Formula  Symmetry  System  Method  Remark  Result
AgGeLiO<sub>3</sub>  Pmm2, No. 25  uniaxial ε_[001] = +1%, ε<sub>⊥</sub> = 0  PBE  -  mean nearest-neighbour (NN) spacing 1.871 angstrom; shortest Ag–X distance (X in the first shell) 2.246 angstrom; longest Ag–X distance (X = first-shell neighbor) 2.509 angstrom
ZrTiGe<sub>2</sub> (zirconium titanium germanide)  Amm2, No. 38  uniaxial ε_[100] = +1.5%, ε<sub>⊥</sub> = 0  PBE  -  mean nearest-neighbour (NN) spacing 2.688 angstrom; shortest Ge–X distance (X in the first shell) 2.652 angstrom; longest Ge–X distance (X = first-shell neighbor) 3.262 angstrom
trigonal Se  P3221  +2% biaxial strain in the (11-20) plane, other dimensions held  PBE+D3(BJ)  -  mean nearest-neighbour (NN) spacing 2.445 angstrom; shortest Se–X distance (X in the first shell) 2.444 angstrom; longest Se–X distance (X = first-shell neighbor) 2.449 angstrom
tantalum pentoxide (Ta<sub>2</sub>O<sub>5</sub>)  Pmmn, No. 59  -  PBEsol  doubtful  mean nearest-neighbour (NN) spacing 1.930 angstrom; smallest separation between any tantalum atom and another atom 1.903 angstrom
KNbO3  Amm2  -  r2SCAN  doubtful  mean nearest-neighbour (NN) spacing 2.073 angstrom
SrPbTi<sub>2</sub>O<sub>6</sub> (strontium lead titanium oxide)  Imm2, No. 44  in the unit cell of BaSrTi<sub>2</sub>O<sub>6</sub>  PBEsol  -  mean nearest-neighbour (NN) spacing 2.020 angstrom; mean distance between the lead site and the 12 closest atoms 2.804 angstrom
rock-salt silver fluoride  Fm-3m, No. 225  (001) biaxial strain, ε<sub>∥</sub> = +2.25%, ε<sub>⊥</sub> = 0  PBE  -  mean nearest-neighbour (NN) spacing 2.510 angstrom; shortest Ag–X distance (X in the first shell) 2.510 angstrom; longest Ag–X distance (X = first-shell neighbor) 2.566 angstrom
BiSbTe<sub>3</sub>  P2/m, No. 10  uniaxial ε_[010] = +3%, ε<sub>⊥</sub> = 0  PBE+D3(BJ)  -  mean nearest-neighbour (NN) spacing 3.052 angstrom; shortest Te–X distance (X in the first shell) 2.991 angstrom; longest Te–X distance (X = first-shell neighbor) 3.238 angstrom
Sb<sub>2</sub>SeTe<sub>2</sub>  -  freestanding sheet, +1% uniaxial strain along the shortest lattice vector  PBEsol  -  mean nearest-neighbour (NN) spacing 2.932 angstrom; distance between the outermost atomic planes 7.199 angstrom; shortest Sb–X distance (X in the first shell) 2.795 angstrom; longest Sb–X distance (X = first-shell neighbor) 3.137 angstrom; transverse in-plane strain ε<sub>trans</sub> -0.309 %
ScNbCS  R3m  -2.4% uniaxial strain along [0001], other dimensions held  r2SCAN  -  mean nearest-neighbour (NN) spacing 2.321 angstrom; shortest S–X distance (X in the first shell) 2.572 angstrom; longest S–X distance (X = first-shell neighbor) 2.639 angstrom
AsMoP  Cm, No. 8  uniaxial ε_[100] = +2.4%, ε<sub>⊥</sub> = 0  r2SCAN  -  mean nearest-neighbour (NN) spacing 2.481 angstrom; shortest Mo–X distance (X in the first shell) 2.490 angstrom; longest Mo–X distance (X = first-shell neighbor) 3.247 angstrom
manganese(II) bromide (MnBr<sub>2</sub>)  C2/m, No. 12  sheared by +1.5% between the [010] and [001] axes  rev-vdW-DF2  -  mean nearest-neighbour (NN) spacing 2.671 angstrom; shortest Mn–X distance (X in the first shell) 2.671 angstrom; longest Mn–X distance (X = first-shell neighbor) 2.684 angstrom
CrNaP<sub>2</sub>S<sub>7</sub>  C2, No. 5  (001) biaxial strain, ε<sub>∥</sub> = +2.4%, ε<sub>⊥</sub> = 0  PBE  -  mean nearest-neighbour (NN) spacing 2.177 angstrom; shortest P–X distance (X in the first shell) 2.035 angstrom; longest P–X distance (X = first-shell neighbor) 2.153 angstrom
Ag<sub>2</sub>SnBr<sub>6</sub> (silver tin bromide)  Fm-3m, No. 225  in the unit cell of K<sub>2</sub>SnBr<sub>6</sub>  r2SCAN  -  mean nearest-neighbour (NN) spacing 2.871 angstrom; mean distance between the silver site and the 12 closest atoms 3.760 angstrom
BaZrGa<sub>2</sub>Pb<sub>2</sub> intermetallic  Amm2, No. 38  in the unit cell of CaZrGa<sub>2</sub>Pb<sub>2</sub>  PBE  -  mean nearest-neighbour (NN) spacing 2.928 angstrom; mean distance between the barium site and the 12 closest atoms 3.505 angstrom
gamma titanium aluminide  -  in the unit cell of TiGa  r2SCAN  -  mean nearest-neighbour (NN) spacing 2.793 angstrom; mean distance between the aluminum site and the 12 closest atoms 2.795 angstrom